BaVO2(AsO4) in P21/c by DFT-r2SCAN -> rms vibrational amplitude of As in the a direction at 298 K 0.098 Å, rms displacement of As along the b axis at 298 K 0.077 Å, rms displacement of As along c at 298 K 0.078 Å, rms vibrational amplitude of O in the a direction at 298 K 0.123 Å, rms displacement of O along the b axis at 298 K 0.103 Å, rms displacement of O along c at 298 K 0.112 Å
Ti3InO in Cmcm by DFT-r2SCAN -> rms vibrational amplitude of Ti in the a direction at 298 K 0.068 Å, rms displacement of Ti along the b axis at 298 K 0.071 Å, rms displacement of Ti along c at 298 K 0.071 Å, rms vibrational amplitude of In in the a direction at 298 K 0.077 Å, rms displacement of In along the b axis at 298 K 0.069 Å, rms displacement of In along c at 298 K 0.072 Å
TlBiS2 in R-3m by r²SCAN+rVV10 -> rms displacement of Tl along c at 298 K 0.152 Å, Tl RMS displacement ⊥ c at 298 K 0.152 Å, rms displacement of Bi along c at 298 K 0.117 Å, Bi RMS displacement ⊥ c at 298 K 0.107 Å, rms displacement of S along c at 298 K 0.115 Å, S RMS displacement ⊥ c at 298 K 0.113 Å
BaCaZnP2 in Cmc21 by r²SCAN+rVV10 -> rms vibrational amplitude of Zn in the a direction at 298 K 0.091 Å, rms displacement of Zn along the b axis at 298 K 0.119 Å, rms displacement of Zn along c at 298 K 0.107 Å, rms vibrational amplitude of P in the a direction at 298 K 0.087 Å, rms displacement of P along the b axis at 298 K 0.110 Å, rms displacement of P along c at 298 K 0.102 Å
Sr2Ca2P2O in I4/mmm by DFT-r2SCAN -> rms displacement of Sr along c at 298 K 0.087 Å, Sr RMS displacement ⊥ c at 298 K 0.108 Å, rms displacement of Ca along c at 298 K 0.108 Å, Ca RMS displacement ⊥ c at 298 K 0.088 Å, rms displacement of P along c at 298 K 0.085 Å, P RMS displacement ⊥ c at 298 K 0.092 Å
SrZnSb in C2/m by r²SCAN+rVV10 -> rms vibrational amplitude of Sr in the a direction at 298 K 0.096 Å, rms displacement of Sr along the b axis at 298 K 0.117 Å, rms displacement of Sr along c at 298 K 0.112 Å, rms vibrational amplitude of Zn in the a direction at 298 K 0.110 Å, rms displacement of Zn along the b axis at 298 K 0.113 Å, rms displacement of Zn along c at 298 K 0.124 Å
AgScW2O8 in C2/c by DFT-r2SCAN -> rms vibrational amplitude of Ag in the a direction at 298 K 0.098 Å, rms displacement of Ag along the b axis at 298 K 0.113 Å, rms displacement of Ag along c at 298 K 0.098 Å, rms vibrational amplitude of Sc in the a direction at 298 K 0.075 Å, rms displacement of Sc along the b axis at 298 K 0.086 Å, rms displacement of Sc along c at 298 K 0.076 Å
Ca5N2Se2 in C2/m by DFT-r2SCAN -> rms vibrational amplitude of Ca in the a direction at 298 K 0.100 Å, rms displacement of Ca along the b axis at 298 K 0.099 Å, rms displacement of Ca along c at 298 K 0.111 Å, rms vibrational amplitude of N in the a direction at 298 K 0.105 Å, rms displacement of N along the b axis at 298 K 0.090 Å, rms displacement of N along c at 298 K 0.103 Å